rev-vdW-DF2//r2SCAN+rVV10 run on α-cristobalite SiO₂(101) with 4.9 single Si-OH groups per nm², reaction O-AlMe2* → O-Al(CH2)* + CH4 (hydrogen transfer between ligands; following O-H* + AlMe3 → O-AlMe2* + CH4; the grafted Al is bonded to one O and one OH of the surface), 1.63 nm² surface cell (remark: not checked against measurements; a lower path may exist; other bonds change too) finished: reverse barrier (from the adsorbed products) = 3.97 eV